First-principles data

| compound | system | functional | (1-/1+) transition level above the valence band [eV] | (1-/1+) transition level below the conduction band [eV] |
|---|---|---|---|---|
| delta′-strontium metasilicate | P at the Si position, 4e site (0.45, 0.65, 0.12) | DD-RSH-CAM | 6.62 | 2.14 |